Formula; Case; Functional; Remark; Result
bare (0001) face of ruthenium; "reaction RuO4 → RuO3* + O* at a full inhibitor layer of 3-hexyne (bound by hexyne → C6H9* + ½ H2; 3.2 per nm²), less one molecule per cell,, 1.57 nm² slab cell, gas phase at 10 Pa"; transition-state theory on r²SCAN+rVV10; "not checked against measurements; from a constrained structure, not a true saddle; other bonds change too; with estimated vibrations"; log10 of the reverse rate constant in s⁻¹ (250 °C) 0.4
gas-phase reaction B(iBu)Cl2 → BHCl2 + Me2C=CH2; -; ωB97M(2)//PBE0-D3(BJ); not checked against measurements; reaction enthalpy at 298 K 126.9 kJ/mol
beta-Si3N4; vacancy–H defect pair (V_Si–H_i), charge-state-specific ground-state geometry; DD-r²SCAN; not checked against measurements; "relaxation volume (charge -3, Fermi level at the valence band top) 5.1 Å³; relaxation volume (charge -3, Fermi level at the conduction band bottom) -1.7 Å³; slope of the formation energy with tensile biaxial strain in the (001) plane (charge -3, Fermi level at the valence band top) -73 meV/%; slope of the formation energy with tensile strain under uniaxial stress along [100] (charge -3, Fermi level at the valence band top, minimum over orientations) -47 meV/%; slope of the formation energy with tensile strain under uniaxial stress along [100] (charge -3, Fermi level at the valence band top, maximum over orientations) 31 meV/%"
amorphous mixed oxide of indium, gallium and zinc in the atomic proportions 4:1:1; In atom (bonded to 5 O at 2.10 to 2.23 Å), non-defective cell, melt-quench realization 3; HSE06 on r²SCAN geometries; "such values missed their lab check, which had only other elements; a learned potential made the glass"; quadrupole coupling C_Q of ¹¹⁵In 307 MHz
the reaction Zr(cyclo[CCHCHCHCH])(N(CH3)2)3* → Zr(N(CH3)2)3* + cyclo[CCHCHCHCH]* on Si-terminated ZrSi2(021) (axes c < a < b); -; optB88-vdW//rev-vdW-DF2; the same calculation in rev-vdW-DF2 missed its lab check; activation barrier from the adsorbed reactant 1.21 eV
the gas-phase dissociation GeMe2F → GeMeF + CH3; -; B2GP-PLYP-D3(BJ)//ωB97X-D3(BJ); not checked against measurements; bond dissociation energy at 0 K 1.63 eV
the gas-phase abstraction NbF5 + CH3 → NbF4 + CH3F; -; r²SCAN-D4//ωB97X-D3(BJ); the same calculation in ωB97M-V missed its lab check on transition metals' reaction enthalpies; reaction enthalpy at 298 K 95.2 kJ/mol
NH3 + Si(OH)3(OSi(OH)3) → Si(OH)3(NH2) + Si(OH)4 (in water); un-ionized molecules at 1 M in pure water, without explicit solvation; DLPNO-CCSD(T)/CBS//B3LYP-D4 plus ωB97M-V/SMD solvation; checked against only a few measurements; Gibbs energy of reaction at 25 °C 46.6 kJ/mol